Relaxed structures from a DFT study of MgZnO2 (Pmc21) with Ga on 12.5% of the Zn sites (2.6×10²¹ cm⁻³); ordered alloy, periodic array of neutral dopants, at the undoped r2SCAN lattice

They can include metastable forms, forms that only their symmetry keeps from distorting, and reference structures, such as a clean host or a free molecule. Many lattices were held, and may come from another functional.

A doped cell (1 Ga, 8 Mg, 16 O and 7 Zn atoms), relaxed in r2SCAN on the undoped crystal's lattice:
32
Lattice="0 -5.614 5.1527 0 5.614 5.1527 -6.5291 0 -5.1527" pbc="T T T"
Mg -6.527 -0.967 -2.577
O -4.897 -1.868 -1.986
O -6.447 0.953 -1.99
Zn -4.897 -1.847 -0.008
Mg -3.261 0.955 0.019
Zn -4.897 3.748 0.034
O -6.527 -0.914 0.603
O -3.266 -0.914 0.603
O -4.897 1.858 0.57
O -1.629 1.856 0.587
O -6.522 4.704 0.608
O -4.897 -3.762 0.689
Ga -4.897 -3.751 2.582
Zn -1.607 -3.731 2.573
Mg -3.257 -0.955 2.57
Zn -4.897 1.865 2.563
Zn -1.658 1.883 2.573
Mg -3.266 4.647 2.576
O -4.897 -1.951 3.126
O -3.347 -4.661 3.162
O -1.633 -1.853 3.164
O -6.524 0.905 3.189
O -3.269 0.905 3.189
O -1.631 3.761 3.164
Mg -0.008 -4.664 5.15
Zn -1.636 -1.867 5.158
Mg -3.257 0.95 5.15
Mg -0.004 0.955 5.172
Zn -1.628 3.747 5.158
O -1.636 1.856 5.739
O -3.272 -0.91 5.761
Mg -0.008 -0.955 7.722
